Computed values

When an O atom (bonded to 2 In and 2 Zn; 3.12 Å from the defect) at an O vacancy holding one H (charge +1; as H on metal; the missing O was bonded to 3 Zn; nearest metals Zn at 1.7 Å, Zn at 1.8 Å, Zn at 2.7 Å, Zn at 2.9 Å and Zn at 3.2 Å) in a-InZnO (In:Zn = 1:2) is calculated with DFT (r2SCAN) (remark: such values missed their lab check; a learned potential made the glass), the NQCC C_Q for ¹⁷O is -1.78 MHz and the EFG tensor asymmetry is 0.59.
We ran LDA on r2SCAN+rVV10 geometries on an isolated slab of 7 cation layers cleaved from bulk α-Al2O3 (corundum, R-3c) along the (0001) plane ((hkl) relative to a 4.8 Å × 4.8 Å × 13.0 Å cell, 2 × 2 in-plane supercell, adsorbate-free, 2 Ca on Al sites with 1 V_O per 78 Å² cell, dopants in the first cation layer) (remark: the same calculation in r2SCAN+rVV10 missed its lab check; includes a lasting rearrangement of the host with the dopants in the middle) and found that its E_seg of Ca from mid-film, negative = favorable is -1.145 eV per Ca.
When the band of the O-H stretch of OH bonded to Hf (one mode per cell) at the reacting site before the step O-H* + MoO2Cl2 → O-MoO2Cl* + HCl on amorphous HfO2 with 6.7 OH per nm² (1.2 nm² cell) is calculated with DFT (PBEsol) (remark: one small patch, and a learned potential made the glass), the average bond length for the stretching mode is 0.969 Å.
When the formation of the [Pb(C2O4)(OH)(H2O)]⁻ anion by H⁺ release from aqueous [Pb(C2O4)(H2O)2] (ligand, in any protonation state: oxalate) is calculated with LC-ωPBE-D3(BJ)/SMD//B3LYP-D4 with no outer waters and a literature proton hydration energy (remark: the same calculation in ωB97M-V/SMD missed its lab check; the method's mean absolute error on like measurements is 4.1 log units), the acidity constant pK_a at 25 °C is 12.0.
When a single gold adatom at the B-type step edge, with its triangular microfacet, on rhenium (0001) is calculated with r2SCAN+rVV10 (remark: this method missed its lab check on barriers), the upper-terrace diffusion barrier (hopping) is 0.187 eV, the activation energy for adatom hopping along the foot of the step is 0.520 eV, the Ea for step descent by hopping (initial state at the upper step edge) is 0.087 eV and the ESB for a descending hop (descent transition state relative to terrace transition state) is -0.111 eV.
When a C atom (in C2H5Al; bonded to 3 H and C) of reacted AlEt3 (split into C2H5Al (on Pd) and 2 × C2H5 (on Pd)) on adsorbate-free Pd(111) (θ = 0.95 nm⁻²) is calculated with PBEsol ΔSCF on r2SCAN+rVV10 geometries (remark: its lab check passed, but had no case like this; other products may be lower; a charge-transfer final state, so the main line may lie higher), the BE(C 1s) relative to the Fermi edge with single-line experimental calibration is 284.48 eV.
We ran TASK on r2SCAN geometries on molybdenum-doped c-SrTiO3 (Pm-3m) (Mo on 6.25% of Ti sites, 1.0×10²¹ Mo atoms per cm³) (periodic array of neutral dopants, at the undoped r2SCAN lattice, site symmetry m-3m, no spin-orbit coupling) (remark: not checked against measurements; another form is close in energy, and other methods may prefer it; its carriers are neither clearly free nor bound) and found that its computed mean energy of the majority-spin in-gap impurity band above the valence band maximum is 2.39 eV, its computed in-gap impurity band minimum above the VBM (majority spin) is 2.16 eV, its computed upper limit of the majority-spin band of impurity gap states above the valence-band maximum (VBM) is 2.59 eV, its majority-spin in-gap impurity band (IB) filling factor is 67 %, its projection of the spin-up (majority) in-gap impurity band onto the Mo atom is 55 % and its degree of localisation of the majority-spin in-gap impurity band on the atoms neighbouring Mo is 14 %.
We ran transition-state theory with Eckart tunneling on PBE0-D3(BJ)//ωB97X-D3(BJ) on the homogeneous gas-phase protolytic reaction between AlFI2 and HI producing AlI3 and HF (remark: the same calculation in ωB97M-V missed its lab check on rates) and found that its log10 of the high-pressure-limit rate constant (cm³ molecule⁻¹ s⁻¹) at 100 °C is -13.5, its log10 of the high-pressure-limit rate constant (cm³ molecule⁻¹ s⁻¹) at 200 °C is -13.2, its log10 of the high-pressure-limit rate constant (cm³ molecule⁻¹ s⁻¹) at 300 °C is -13.2 and its log10 of the high-pressure-limit rate constant (cm³ molecule⁻¹ s⁻¹) at 400 °C is -13.2.
When an In dangling bond (backed by two P and one O) with Si in place of the In near the interface of Al2O3 on In-terminated InP(001) (0.4 Å into the InP from interface 1, its upper cation-terminated (001) face against Al2O3) is calculated with hybrid DFT (HSE06) (remark: one site in one model; includes a wider rearrangement of the stack; the defect moves or rebonds away from this site; a hybrid's energy for a metal is a doubtful reference; not checked against measurements), the passivation reaction energy (negative if exothermic) exchanging atoms with Si and tetragonal In (Fermi level at mid-gap of InP) is 0.58 eV.
When P transport along the (11-24)/[1-100] symmetric tilt grain boundary in hexagonal close-packed Ru is calculated with DFT (r2SCAN) (remark: this method missed its lab check), the Em(P_Ru–V_Ru) along [1-100] is 1.90 eV, the Em(P_Ru–V_Ru) along [22-4-3] is 1.43 eV, the activation energy for migration of the P interstitial or interstitialcy along [1-100] is 2.51 eV and the activation energy for migration of the P interstitial or interstitialcy along [22-4-3] is 2.26 eV.
We ran optB86b-vdW on r2SCAN geometries on Nb diffusing by the vacancy mechanism in ditantalum carbide (P-3m1) (at a Ta lattice site with a paired Ta vacancy, rich limits bounded by the pure elements or by spontaneously forming vacancies, no competing compounds included) (remark: the same calculation in r2SCAN missed its lab check; diffusion in real samples may be far faster) and found that its activation energy for diffusion including vacancy formation in the tantalum-rich limit is 8.46 eV and its activation energy for diffusion including vacancy formation in the carbon-rich limit is 7.46 eV.
We ran r2SCAN on HSE06 geometries on Hf on Al's site next to Y on Al's site in wurtzite AlN (P63mc) (charge 0, spin 1/2, about C1 symmetry, nucleus: Al with 4 N at 1.86 to 1.90 Å, 3.14 Å from the atom with the most spin) (remark: the isotropic part lacks core polarization) and found that its a_iso(²⁷Al) is 15.4 MHz and its ²⁷Al anisotropic hyperfine constant b (A∥ = a + 2b) is 0.85 MHz.
When a Zn atom (in CH3Zn; bonded to C, and to Ge of the surface) of reacted ZnMe2 (split into CH3Zn (on Ge) and CH3 (on Si)) on Si0.5Ge0.5(100)-(2×1), with one H on each dimer atom (coverage 0.82 per nm²) is calculated with PBEsol ΔSCF on r2SCAN+rVV10 geometries (remark: its lab check passed, but had no case like this; one random arrangement of the alloy; its calibration, in a metal, may not carry over; other products may be lower), the Zn 2p3/2 binding energy (referenced to the vacuum level of the adsorbate-free surface, calibrated to one measured line) is 1027.17 eV.
We ran hybrid DFT (HSE06) on W at an interstitial site (W_i) in Al8As7Sb (F-43m) (atomically ordered alloy) (remark: a lower state may be missing; this method missed its lab check on levels) and found that its ZPL for capture of a valence-band hole (initial charge state 0) is 1.02 eV, its relaxation energy for hole capture in charge state 0 is 0.14 eV, its average phonon energy for hole capture in charge state 0 is 39 meV, its lower bound on the Huang–Rhys factor S for hole capture in charge state 0 is 3.7, its classical barrier for nonradiative hole capture in charge state 0 is 1.33 eV and its photoluminescence peak energy for radiative recombination of a valence-band hole with the defect in charge state 0 is 0.88 eV.
We ran r2SCAN+rVV10 on the reaction GeH4(g) → GeH3* + H* (dissociative adsorption) at two neighbouring atoms of a step's edge (bare C and bare C) on otherwise H-covered 4H-SiC(0001) with bilayer steps (2.62 nm² cell) and found that its d(Ge-C) of the new bond, product is 2.01 Å and its d(H-C) of the new bond, product is 1.10 Å.
When H out-diffusion at the Mo(110) surface (10.7 H/nm² adlayer (6 per cell), initial state: weakest-bound atom at its most stable site up to 2.15 Å deep, final state: at its most stable surface site, others adsorbed throughout) is calculated with r2SCAN+rVV10 on rescaled rev-vdW-DF2 geometries (remark: not checked against measurements; the saddle leads to a state with another adatom moved), the overall activation barrier Ea (not ZPE-corrected) is 0.04 eV.